boron aluminum zinc oxide glass (Al/(B+Al+Zn) = 0.25, Zn/(B+Al+Zn) = 0.25) by r2SCAN+rVV10 (remark: a learned potential made the glass) -> density 3.050 g/cm³, Young's modulus 64.711 GPa, mean coordination of the cations 3.715, mean bond length 1.677 Å, formation energy -2.507 eV/atom